DFT results

With r2SCAN on HSE06 geometries, we obtain for a Ti_Al-Mg_Al pair in w-AlN (charge -1, spin 1/2, about Cs symmetry, nucleus: Al with 4 N at 1.85 to 1.90 Å, 3.18 Å from the atom with the most spin, mean of 2 alike) (remark: the isotropic part lacks core polarization) an isotropic ²⁷Al hyperfine coupling a of 13.4 MHz and an axial ²⁷Al hyperfine coupling b (A∥ = a + 2b) of 1.01 MHz.

With r2SCAN on HSE06 geometries, we obtain for a Zr_Al-Mg_Al pair in α-Al2O3 in R-3c (charge +1, spin 1/2, about C1 symmetry, nucleus: Al with 6 O at 1.85 to 1.96 Å, 1.94 Å from the atom with the most spin) (remark: the isotropic part lacks core polarization) an isotropic ²⁷Al hyperfine coupling a of -13.0 MHz and an axial ²⁷Al hyperfine coupling b (A∥ = a + 2b) of 0.63 MHz.